First-principles data

r2SCAN predicts that In2Se2S [P61] has a ρ of 4.84 g/cc, an energy relative to the most stable decomposition products of 15 meV per atom and a cohesive energy (E_coh) of 3.26 eV atom⁻¹.

r2SCAN predicts that La(IO3)3 [Cc] has a ρ of 5.42 g/cc, an energy relative to the most stable decomposition products of -80 meV per atom and a cohesive energy (E_coh) of 3.62 eV atom⁻¹.

r2SCAN predicts that BaPtZn3 [Imma] has a ρ of 7.80 g/cc, an energy relative to the most stable decomposition products of 0 meV per atom, a cohesive energy (E_coh) of 2.94 eV atom⁻¹ and a Fermi-level density of states of 0.59 per eV per atom.

r2SCAN gives Hf2NbTc3 [P4/mmm] a ρ of 12.33 g/cc, an energy relative to the most stable decomposition products of 0 meV per atom, a cohesive energy (E_coh) of 6.85 eV atom⁻¹ and a Fermi-level density of states of 0.81 per eV per atom.